First-principles data

Sc4InN5 (I4/m) | PBEsol | a-axis length: 7.140 angstrom | cell length c: 4.502 angstrom
HfMoC2 (P-3m1), Nb substituting for Hf, 1 in 9 | PBE | energy of substitution: 0.48 eV
RuFeCoSi (F-43m), (110) surface, 8.0 Å film | LDA | work function φ: 5.11 eV
LiPd2Sn, (110) film, about 9 Å thick, with Ga for the outermost Sn | PBE | work function φ: 4.16 eV
InGaAl10N6P6 (P1, triclinic) | SevenNet-0 (machine-learned potential) | ΔH<sub>f</sub>: -0.62 eV per atom
cubic K(111) slab (Im-3m), 9.0 Å film | PBE (remark: doubtful) | density of electronic states g(E) within roughly 0.2 eV on either side of the Fermi level: 1.033 states/eV per atom
rhombohedral AlBN<sub>2</sub>(11-20) slab (R3m), 7.2 Å film | HSE03 | theoretical lowest direct bandgap: 2.875 eV
bcc Fe(111) slab (Im-3m), 7.2 Å film | PBEsol | magnetic moment per atom: 2.35 μB per atom
orthorhombic ordered Sc<sub>0.6</sub>In<sub>0.4</sub>N(010) slab (Immm), 9.1 Å film | PBEsol | theoretical lowest direct bandgap: 1.226 eV
cubic ordered Cd<sub>0.75</sub>Hg<sub>0.25</sub>S (P-43m) | PBEsol | Debye temperature Θ<sub>D</sub> from the average sound velocity: 201.0 K
monoclinic WGeSi (C2/m), neutral Vac<sub>Si</sub> defect, 36-atom cell, from the pure elements | r2SCAN | ΔE<sub>f</sub>: 2.25 eV
Cd4As2S (P3m1), (11-20) surface, 4.4 Å film | PBE | ionization potential: 5.25 eV
rutile GeO2 (P42/mnm), (110) surface, 6.3 Å film | LDA | EA: 6.70 eV
trigonal indium aluminum arsenide (In<sub>2</sub>AlAs<sub>3</sub>) (P3m1), (11-20) surface, 4.3 Å film | HSE06 | theoretical lowest direct bandgap: 2.441 eV
monoclinic Te<sub>5</sub>Se (P2), Sb<sub>Te</sub> defect (site 3 of 3), 1 in 20 | LDA | theoretical highest occupied to lowest unoccupied eigenvalue gap: 0.000 eV
Bi2SSe2 (R-3m), sheet, 2 layers | LDA | EA: 5.40 eV